Calculated properties

r2SCAN run on wurtzite GaN (P6_3mc), (Ca_Ga–V_Ga) defect complex (remark: Ca_Ga–v_Ga(+1) can rearrange into a lower defect; the host may rearrange around Ca_Ga–v_Ga(+1); Ca_Ga–v_Ga can rearrange into a lower defect) finished: binding energy (positive if they attract) (Ca_Ga(0) + v_Ga(+1) → Ca_Ga–v_Ga(+1)) = 1.82 eV
PBE0 run on monoclinic HfO2, (S_O–H_i) defect complex (remark: S_O–H_i(+7) is lower with its parts further apart; S_O–H_i(+7) may not be converged; the host may rearrange around S_O(+6); S_O(+6) may not be converged; a level of S_O–H_i may be missing) finished: binding energy (positive if they attract) (S_O(+6) + H_i(+1) → S_O–H_i(+7)) = -0.93 eV
HSE06 run on corundum (Al2O3), (Ge_Al–Hf_Al) defect complex (remark: some electrons of Ge_Al–Hf_Al(-4) may be the host's own; Ge_Al–Hf_Al(-4) may not be converged; the host may rearrange around Ge_Al–Hf_Al(-4); some electrons of Ge_Al(-3) may be the host's own; some electrons of Hf_Al(-2) may be the host's own) finished: binding energy (positive if they attract) (Fermi level at the conduction band's bottom) = 1.21 eV
HSE06 run on c-Si, (B_Si–Sb_Si) defect complex finished: binding energy (positive if they attract) (Fermi level at the valence band's top) = 0.56 eV, binding energy (positive if they attract) (Fermi level at mid-gap) = 0.56 eV, binding energy (positive if they attract) (Fermi level at the conduction band's bottom) = 0.56 eV, binding energy (positive if they attract) (between neutral defects) = 1.71 eV
HSE06 run on fluorite CaF2, (La_Ca–H_i) defect complex (remark: La_Ca–H_i(+2) is lower with its parts further apart) finished: binding energy (positive if they attract) (Fermi level at the host's own trapped hole's level) = -1.26 eV, binding energy (positive if they attract) (Fermi level at mid-gap) = -1.26 eV
HSE06 run on monoclinic ordered Hf0.5Zr0.5O2 (Pc), (Al_Zr–V_O) defect complex, an ordered alloy finished: binding energy (positive if they attract) (Fermi level at mid-gap) = 1.15 eV, binding energy (positive if they attract) (Fermi level at the conduction band's bottom) = -0.42 eV, binding energy (positive if they attract) (between neutral defects) = 3.61 eV
PBE0 run on low quartz (SiO2), (F_i–F_i) defect complex (remark: the host may rearrange around F_i–F_i(0); F_i can rearrange into a lower defect) finished: binding energy (positive if they attract) (F_i(0) + F_i(0) → F_i–F_i(0)) = 2.22 eV
HSE06 run on bixbyite In2O3 (Ia-3), (W_In–V_In) defect complex finished: binding energy (positive if they attract) (W_In(+3) + v_In(-3) → W_In–v_In(0)) = 3.89 eV
r2SCAN run on ZnTe (F-43m), Cl on Te's site next to N on Te's site (remark: the host may rearrange around Cl_Te–N_Te(-2); the host may rearrange around Cl_Te(-1)) finished: binding energy (positive if they attract) (Cl_Te(-1) + N_Te(-1) → Cl_Te–N_Te(-2)) = 0.03 eV
r2SCAN run on h-BN, (V_B–H_i) defect complex (remark: v_B can rearrange into a lower defect) finished: binding energy (positive if they attract) (v_B(-1) + H_i(+1) → v_B–H_i(0)) = 3.38 eV, binding energy (positive if they attract) (v_B(-1) + H_i(0) → v_B–H_i(-1)) = 5.14 eV, binding energy (positive if they attract) (v_B(-1) + H_i(-1) → v_B–H_i(-2)) = 3.94 eV
HSE06 run on C-type Y2O3, (Si_Y–V_O) defect complex (remark: some electrons of Si_Y(-2) may be the host's own) finished: binding energy (positive if they attract) (Fermi level at the conduction band's bottom) = 1.58 eV
HSE06 run on m-ZrO2, (Ti_Zr–V_Zr) defect complex (remark: the host may rearrange around Ti_Zr–v_Zr(0); Ti_Zr–v_Zr can rearrange into a lower defect; the host may rearrange around v_Zr(0); v_Zr can rearrange into a lower defect) finished: binding energy (positive if they attract) (between neutral defects) = 0.44 eV
HSE06 run on zincblende Si0.5Ge0.5 (F-43m), (C_Si–F_i) defect complex, an ordered alloy (remark: C_Si–F_i(-1) can rearrange into a lower defect; C_Si(0) can rearrange into a lower defect; F_i can rearrange into a lower defect) finished: binding energy (positive if they attract) (C_Si(0) + F_i(-1) → C_Si–F_i(-1)) = -0.18 eV
HSE06 run on beta-Ga2O3 (C2/m), C on O's site next to Hf on Ga's site (remark: C_O–Hf_Ga(+5) may not be converged; the host may rearrange around C_O–Hf_Ga(+5); C_O(+5) may not be converged) finished: binding energy (positive if they attract) (Fermi level at the host's own trapped hole's level) = -2.40 eV
HSE06 run on Si2N2O (Cmc21), C on N's site next to interstitial H finished: binding energy (positive if they attract) (C_N(-1) + H_i(+1) → C_N–H_i(0)) = 2.80 eV
HSE06 run on wurtzite AlN (P6_3mc), (Be_Al–Ti_Al) defect complex finished: binding energy (positive if they attract) (Fermi level at the valence band's top) = 0.09 eV, binding energy (positive if they attract) (Fermi level at mid-gap) = 0.69 eV, binding energy (positive if they attract) (Fermi level at the conduction band's bottom) = -0.43 eV, binding energy (positive if they attract) (between neutral defects) = 3.24 eV